First-principles data

With r²SCAN-D4//ωB97X-D3(BJ), we obtain for gaseous AlH2(OH) (name: dihydrido(hydroxo)aluminium) (remark: not checked against measurements; the ion is at best metastable) an adiabatic electron affinity Eea of 0.22 eV and a vertical detachment energy (VDE) of the anion of 0.92 eV.
Calculations on Li substituting for Hf (LiHf) in m-HfO2 (spin-polarized, total moment 0 μB at charge state -1 and 1 μB at charge state -2, not the lowest-energy structure but a metastable one at charge state -2) with r2SCAN (remark: one charge is never the lowest (negative U); one vibration describes it poorly; such values missed their lab check) yield an accepting-mode phonon energy ħΩ for charge state -1, along the -1/-2 configuration coordinate of 85 meV, a dimensionless Huang–Rhys coupling constant S for the defect relaxing in charge state -2 from its charge -1 geometry of 110 and an accepting-mode phonon energy ħΩ for charge state -2, along the -1/-2 configuration coordinate of 33 meV.
With rev-vdW-DF2, we obtain for one Fe atom on a free-standing trigonal-prismatic (1H) TaS2 monolayer missing one S atom from its upper face (binding site reached from above the sheet) (remark: the same calculation in r2SCAN+rVV10 missed its lab check) an out-of-plane position relative to the sheet center plane of 1.79 Å.
With ωB97M-V//ωB97X-D3(BJ), we obtain for gaseous 2-C4F8 (name: (E)-octafluoro-2-butene) (remark: the ion is twisted about the double bond) an adiabatic electron affinity Eea of 0.87 eV.